DFT results

* monoclinic GdAlO<sub>3</sub> in No. 12: PBEsol conduction-band effective mass 0.90 m0
* SnBiSbTe4 in R-3m: r2SCAN+rVV10 conduction-band effective mass 0.16 m0
* monoclinic ordered Cd<sub>0.2</sub>Mg<sub>0.5</sub>Zn<sub>0.3</sub>Te in No. 6: LDA conduction-band effective mass 0.11 m0
* tetragonal Ge<sub>2</sub>CO<sub>2</sub> in No. 119, atomically thin sheet, 4-layer slab: LDA conduction-band effective mass 0.27 m0
* rhombohedral CsKSBr<sub>3</sub>I<sub>3</sub> in No. 160: PBEsol (remark: doubtful) conduction-band effective mass 0.27 m0
* YLuSi2O7 in C2: r2SCAN conduction-band effective mass 0.51 m0
* orthorhombic ordered SnS<sub>0.5</sub>Se<sub>0.5</sub> in No. 38, atomically thin sheet, number of layers: 1: LDA conduction-band effective mass 0.13 m0
* LuScY2O6 in Cm: LDA conduction-band effective mass 1.52 m0
* In3Ga2P2As3 in Imm2: LAK conduction-band effective mass 0.08 m0
* triclinic ordered Sn<sub>0.1</sub>Ge<sub>0.1</sub>Si<sub>0.8</sub> in No. 1: PBE (remark: doubtful) conduction-band effective mass 0.26 m0
* triclinic ordered AgCd<sub>0.5</sub>Hg<sub>0.5</sub>AsS<sub>3</sub> in No. 1: PBEsol conduction-band effective mass 0.50 m0
* monoclinic ordered In<sub>0.25</sub>Ga<sub>0.75</sub>Se in No. 8: LDA conduction-band effective mass 0.07 m0
* 3R-WS<sub>2</sub> in No. 160, atomically thin sheet, 2-layer slab: rev-vdW-DF2 (remark: doubtful) conduction-band effective mass 0.67 m0
* rhombohedral ScIn<sub>2</sub>AlO<sub>6</sub> in No. 146: LDA (VWN) conduction-band effective mass 0.33 m0
* B2CSe in R3m, sheet, 1 layer: rev-vdW-DF2 conduction-band effective mass 0.45 m0
* orthorhombic K<sub>2</sub>PbO<sub>3</sub> in No. 63: PBE+D3 conduction-band effective mass 0.45 m0
* rhombohedral ScInGaAlO<sub>6</sub> in No. 146: LAK conduction-band effective mass 0.38 m0
* δ-GaSe, atomically thin sheet, 3-layer slab: PBE+D3(BJ) conduction-band effective mass 0.13 m0
* MgZnAl4S8 in F-43m: LDA conduction-band effective mass 0.39 m0
* cubic ordered Ba<sub>0.5</sub>Ca<sub>0.5</sub>SnO<sub>3</sub> in No. 225: PBE conduction-band effective mass 0.17 m0
* Sn2Ge2SeTe3 in Pm, sheet, 1 layer: rev-vdW-DF2 conduction-band effective mass 0.29 m0
* Y4Bi2NbSbO14 in C2/m: PBE conduction-band effective mass 0.71 m0
* tetragonal ordered KI<sub>0.5</sub>Br<sub>0.25</sub>Cl<sub>0.25</sub> in No. 139: PBEsol conduction-band effective mass 0.32 m0
* CdZn4S4Se in R3m: PBEsol conduction-band effective mass 0.13 m0